Simulation summary

Calculations on the (101̄0) surface of Rh₅Co in P3̄m1 (film 4.6 angstroms in thickness) with r²SCAN yield a net spin moment of 1.23 μB/atom.
With r²SCAN+D3(BJ), we obtain for an ultrathin sheet of monoclinic 1T'-WTe₂ (1L) a density of electronic states g(E) within roughly 0.2 eV on either side of the Fermi level of 0.132 states/eV per atom.
With DD-PBE0, we obtain for Sb substituting for Pt in Tl2PtCl4Br2 in I4/mmm (1 in 4) (remark: doubtful) a calculated widest DOS gap near the Fermi level E_F of 1.299 eV and a calculated energy gap between occupied and unoccupied states of 1.299 eV.
Calculations on SnSi₆C in Cm with PET-OMat-S (machine-learned potential) yield a shear modulus (VRH average) of 52.72 GPa, a polycrystalline Young's modulus (Hill) of 132.4 GPa, a VRH Poisson's ratio of 0.256, an isotropic aggregate V_P of 6.970 km s⁻¹, a v_t (polycrystal) of 3.991 km s⁻¹ and a Debye temperature (elastic) of 496.8 K.
Calculations on an yttrium dopant on a strontium site (YSr) (9-fold site) in Sr₄Ti₃O₁₀ in I4/mmm (25% Y doping) with optB86b-vdW yield a calculated energy gap between occupied and unoccupied states of 0.000 eV.
Calculations on Ba2Pt2Ga3Pb in P1 with PET-OMAD-S (machine-learned potential) yield an atomic volume of 24.2 Å3/atom.
With PBEsol+DMFT, we obtain for a nickel dopant on a gallium site (NiGa) in Ga₂SiO₅ in Cmcm (25% Ni doping) a max. long-lived d moment (PM state) of 1.007 μ_B and an instantaneous d-shell moment (maximum over sites) of 1.373 μ_B.
With HSEsol, we obtain for Cd substituting for Ga in Y4PdAg2Ga in R-3m (1 in 4) a density of electronic states g(E) within roughly 0.4 eV on either side of the Fermi level of 0.512 states/eV per atom.
Calculations on PtSeTe in C2/m with HSE06+D3(BJ) yield a density of electronic states g(E) within roughly 0.4 eV on either side of the Fermi level of 0.235 states/eV per atom.
With LDA, we obtain for an indium dopant on an aluminum site (InAl) in Ga₃AlN₄ in Fmm2 (1/4 substitution) (remark: doubtful: it includes the strain energy of another functional's geometry) a ΔE_sub of 3.33 eV.
With r²SCAN, we obtain for a silver dopant on a palladium site (AgPd) in Mg₅PdZn₂ in Fmmm (1/4 substitution) (remark: doubtful) a density of electronic states g(E) within roughly 0.4 eV on either side of the Fermi level of 0.293 states/eV per atom.
Calculations on the (010) surface of HfTiSi in Pnma (film 9.1 angstroms in thickness) with LDA yield an electron work function of 3.97 eV.
With r²SCAN, we obtain for TiAg₃Zn₁₂ in P4/mmm a density of electronic states g(E) within roughly 0.4 eV on either side of the Fermi level of 0.288 states/eV per atom.
With r²SCAN, we obtain for the (100) surface of Fe₅O₈ in C2/m (film 9.5 angstroms in thickness) a mean distance to the closest neighbouring atom of 1.869 Å, a slab thickness d between the centres of the outermost atoms of 7.970 Å and a shortest interatomic contact of 1.790 Å.
With MACE-MPA-0 (machine-learned potential), we obtain for a strontium dopant on a lutetium site (SrLu) in LuCuO₂ in P6₃/mmc (1/8 substitution) a ΔE_sub of 3.20 eV.
With GGA-PBEsol, we obtain for Sc₄AsTe₃ in Cmmm a density of electronic states g(E) within roughly 0.4 eV on either side of the Fermi level of 0.565 states/eV per atom.
With r²SCAN, we obtain for Li3Al2GaO6 in Cm a highest Gamma-point phonon wavenumber of the calculated cell of 890.3 cm⁻¹ and a ΔE_mix vs. R3m LiAlO₂ and R3m LiGaO₂ of -2.946 meV/atom.
Calculations on the (100) surface of Mn2AlSi in I4/mmm (5.6 Å film) with r²SCAN yield a density of electronic states g(E) within roughly 0.2 eV on either side of the Fermi level of 0.403 states/eV per atom, a spin polarization near the Fermi level of -28.07 % and a largest single-site spin moment (m_max) of 3.634 μ_B.
Calculations on Zr₃PdNiCuAl₃ in P6̄ with GGA-PBEsol yield a density of electronic states g(E) within roughly 0.4 eV on either side of the Fermi level of 0.636 states/eV per atom.
Calculations on TaSiC₂ in P4̄m2 with r²SCAN+SOC yield a density of electronic states g(E) within roughly 0.4 eV on either side of the Fermi level of 0.254 states/eV per atom.
With GGA-PBEsol, we obtain for the (101̄0) surface of UCuGa in P6₃/mmc (film 7.9 angstroms in thickness) a density of electronic states g(E) within roughly 0.2 eV on either side of the Fermi level of 1.747 states/eV per atom, a spin polarization near the Fermi level of 44.44 % and a largest single-site spin moment (m_max) of 1.721 μ_B.
Calculations on a titanium dopant on a zirconium site (TiZr) (next to 4 Hf, 4 Zn and 4 Zr) in HfZr₄Zn₃ in P4/mmm (1/16 substitution) with GGA-PBEsol (remark: doubtful: it relaxed to a cell whose proportions differ from the given one's by over 8%) yield a density of electronic states g(E) within roughly 0.4 eV on either side of the Fermi level of 0.839 states/eV per atom.
Calculations on La₃NdS₄F₄ in I4mm with SevenNet-0 (machine-learned potential) yield a v_t (polycrystal) of 2.572 km s⁻¹ and a Debye temperature (elastic) of 321.3 K.
Calculations on the (100) surface of Cs2SnCl3Br in I4mm (11.0 Å film) with r²SCAN yield an ionisation energy of 4.90 eV.
With GGA-PBEsol, we obtain for the (112̄0) surface of RuCo₃Cu in R3m (film 3.8 angstroms in thickness) a density of electronic states g(E) within roughly 0.2 eV on either side of the Fermi level of 1.199 states/eV per atom, a spin polarization near the Fermi level of -47.25 % and a largest single-site spin moment (m_max) of 1.906 μ_B.
Calculations on a neutral selenium vacancy defect (VSe) in MgZn₃Se₄ in P4̄3m (32-atom supercell) with HISS yield a calculated widest DOS gap near the Fermi level E_F of 3.009 eV and a calculated energy gap between occupied and unoccupied states of 3.009 eV.
Calculations on the (100) surface of Ta₄CS₅ in C2/m (film 7.3 angstroms in thickness) with PET-OMAD-S (machine-learned potential) yield a surface formation energy of 0.31 J m-2.
With r²SCAN+rVV10, we obtain for the (100) surface of BaNi₂Ga₂ in I4/mmm (film 10.4 angstroms in thickness) a surface formation energy of 1.06 J m-2.
With optB86b-vdW, we obtain for a neutral rhodium vacancy defect (VRh) (site 1 of 3) in Sr₂Rh₄InAs₃ in P4̄m2 (30-atom supercell, elemental reference states) (remark: doubtful: it includes the strain energy of another functional's geometry) a defect formation enthalpy ΔH_f of 1.01 eV.
Calculations on NiCuSn₂ in P3̄m1 with LDA (remark: doubtful: it includes the strain energy of another functional's geometry) yield an E_form of -0.20 eV atom⁻¹.
With r²SCAN, we obtain for Cs3TaPo4 in I-43m a cell parameter a of 9.392 Å, a calculated density of 5.676 g/cc, a mean distance to the closest neighbouring atom of 3.131 Å and an average distance between Ta and its 4 nearest neighbours of 2.710 Å.
Calculations on the (110) surface of B2 ThSb (film 10.8 angstroms in thickness) with r²SCAN yield an electron work function of 3.54 eV.